{"formula": "m-HfO2", "case": "Li_{i}-Y_{Hf} complex, charge +1, spin 1/2, about C1 symmetry, nucleus: Hf with 7 O at 2.03 to 2.23 Å, 2.23 Å from the atom with the most spin", "xc": "r²SCAN on HSE06 geometries", "remark": "a lower, rearranged state exists; the isotropic part lacks core polarization", "¹⁷⁷Hf isotropic hyperfine parameter a_iso [MHz]": -13.1, "¹⁷⁷Hf dipolar HFC A_dip (A∥ = A_iso + 2A_dip) [MHz]": -0.55}
{"formula": "ordered Hf0.5Zr0.5O2", "sg": "Pc", "case": "W_{Hf}-La_{Hf} complex, polar orthorhombic phase, Hf and Zr in alternate (001) planes, charge -1, spin 1, about C1 symmetry, nucleus: Hf with 7 O at 2.04 to 2.24 Å, 3.48 Å from the atom with the most spin", "xc": "HSE06", "remark": "hardly checked against measurements for such a metal; the isotropic part lacks core polarization", "¹⁷⁷Hf isotropic hyperfine parameter a_iso [MHz]": 7.40, "¹⁷⁷Hf dipolar HFC A_dip (A∥ = A_iso + 2A_dip) [MHz]": 0.36}
{"formula": "zircon-type HfO4Si", "case": "V_{O}-B_{Si} complex, charge 0, spin 1/2, about Cs symmetry, nucleus: Hf with 7 O at 2.10 to 2.26 Å, with the most spin", "xc": "PBEsol on HSE06 geometries", "remark": "hardly checked against measurements for such a metal; the orbital term is left out, and may be large; the isotropic part lacks core polarization", "¹⁷⁷Hf isotropic hyperfine parameter a_iso [MHz]": 178, "¹⁷⁷Hf dipolar HFC A_dip (A∥ = A_iso + 2A_dip) [MHz]": 14.4}